Calculated properties

LDA predicts that CsNaZn2P2 (space group P-3m1) has a hole mass (harmonic mean over directions) of 0.178 m_e.

HSE06 predicts that AgCd2GaO4 (space group Pmn2_1) has a calculated smallest direct gap of 1.506 eV.

PBEsol gives SiSn (space group Pmma) (+3.6% biaxial strain in the (001) plane, other dimensions held) an energy relative to the unstrained cell of 24.93 meV/atom and a mean in-plane stress, positive in tension of 4.080 GPa.

r2SCAN+SOC predicts that Co2FeGa (space group P4/mmm) has a density of states within about 0.2 eV of the Fermi level of 0.406 states/eV per atom, a largest spin moment on one atom of 2.950 μB and a largest orbital moment on one atom, in size of 0.041 μB.